compound	symmetry	case	theory	remark	result
4H-SiC	-	pair made of a titanium-for-silicon substitution and fluorine in an interstitial position, 4H polytype, charge 0, spin 1/2, on the quasi-cubic site of Si, about Cs symmetry, nucleus: F with 1 C at 1.43 Å and 1 Ti at 1.87 Å, part of the defect, 1.87 Å from the atom with the most spin	DD-PBE0 on HSE06 geometries	this charge is never the stable one	spin density integrated over the atom's Voronoi cell 0.016 electrons
rutile SnO<sub>2</sub>	-	pair made of a nitrogen-for-oxygen substitution and a nitrogen-for-oxygen substitution, charge +2, spin 1, about C1 symmetry, nucleus: Sn with 5 O at 2.01 to 2.06 Å and 1 N at 2.34 Å, 2.34 Å from the atom with the most spin	DD-PBE0 on HSE06 geometries	-	spin density integrated over the atom's Voronoi cell 0.033 electrons
monoclinic HfO<sub>2</sub>	-	pair made of a titanium-for-hafnium substitution and a zirconium-for-hafnium substitution, charge -1, spin 1/2, about C1 symmetry, nucleus: Hf with 7 O at 2.05 to 2.25 Å, 3.41 Å from the atom with the most spin	HSE06	-	spin density integrated over the atom's Voronoi cell 0.003 electrons; d-orbital spin population in the atom's PAW sphere 0.002 electrons
Si	-	pair made of a substitutional gold dopant and a substitutional antimony dopant, charge 0, spin 1, about C3v symmetry, nucleus: Si with 4 Si at 2.35 to 2.37 Å, 3.83 Å from the atom with the most spin, mean of 6 alike	r2SCAN on HSE06 geometries	the ground state is unsure	spin density integrated over the atom's Voronoi cell 0.039 electrons
α-quartz SiO<sub>2</sub>	P3<sub>2</sub>21	pair made of a hafnium-for-silicon substitution and a phosphorus-for-silicon substitution, charge 0, spin 1/2, about C1 symmetry, nucleus: P with 4 O at 1.58 to 1.73 Å, part of the defect and with the most spin	HSE06	this charge is never the stable one	spin density integrated over the atom's Voronoi cell 0.549 electrons; site-projected net spin of s character (PAW sphere) 0.154 electrons; local p-channel spin population (PAW-sphere projection) 0.190 electrons; d-orbital spin population in the atom's PAW sphere 0.040 electrons
baddeleyite (ZrO<sub>2</sub>)	-	osmium-for-zirconium substitution, charge -3, spin 1/2, about C1 symmetry, nucleus: Os with 4 O at 1.97 to 2.09 Å and 1 Zr at 2.64 Å, part of the defect and with the most spin	PBEsol on HSE06 geometries	this charge is never the stable one	spin density integrated over the atom's Voronoi cell 0.820 electrons
HfSiO<sub>4</sub>	I4<sub>1</sub>/amd	pair made of a boron-for-silicon substitution and a titanium-for-hafnium substitution, charge 0, spin 1/2, about Cs symmetry, nucleus: Hf with 8 O at 2.09 to 2.31 Å, 2.31 Å from the atom with the most spin	HSE06	a lower, rearranged state exists	spin density integrated over the atom's Voronoi cell -0.009 electrons; local p-channel spin population (PAW-sphere projection) -0.001 electrons; d-orbital spin population in the atom's PAW sphere -0.009 electrons
GaN	-	pair made of a manganese-for-gallium substitution and fluorine in an interstitial position, charge 0, spin 3/2, about Cs symmetry, nucleus: F with 1 Mn at 1.82 Å and 2 Ga at 2.04 Å, part of the defect, 1.82 Å from the atom with the most spin	HSE06	-	spin density integrated over the atom's Voronoi cell 0.003 electrons; local p-channel spin population (PAW-sphere projection) -0.015 electrons
zinc-blende InP	F-43m	Si on P's site, charge 0, spin 1/2, about Cs symmetry, nucleus: P with 4 In at 2.56 to 2.59 Å, 4.14 Å from the atom with the most spin, mean of 2 alike	DD-PBE0 on HSE06 geometries	sensitive to the k-mesh	spin density integrated over the atom's Voronoi cell 0.053 electrons
zinc-blende SiGe	-	vanadium in an interstitial position, an ordered alloy, charge 0, spin 1/2, about C3v symmetry, nucleus: Si with 4 Ge at 2.40 Å, 9.93 Å from the atom with the most spin, mean of 3 alike	r2SCAN on HSE06 geometries	the ground state is unsure	spin density integrated over the atom's Voronoi cell 0.000 electrons
A-type La<sub>2</sub>O<sub>3</sub>	-	pair made of a silicon-for-lanthanum substitution and a vacancy on the oxygen sublattice, charge 0, spin 1/2, on the O site with 4 La at a mean 2.39 Å, about Cs symmetry, nucleus: Si with 3 O at 1.71 to 1.74 Å, part of the defect, 3.96 Å from the atom with the most spin	HSE06	this charge is never the stable one	spin density integrated over the atom's Voronoi cell 0.019 electrons; site-projected net spin of s character (PAW sphere) 0.005 electrons; local p-channel spin population (PAW-sphere projection) 0.004 electrons